Calculated properties

PBEsol gives Cd₂K (Fd3̄m) (wavelength: 800, thickness: 10) a yellowness b* of 0.00, a chroma C* of 1, a share of sunlight that a flat surface absorbs of 24 %, a transmittance of daylight through a film 10 nm thick of 36 %, a width of the hyperbolic range of photon energy of 0.00 eV and a contrast of the reflectance between polarisations at 800 nm of 0 points.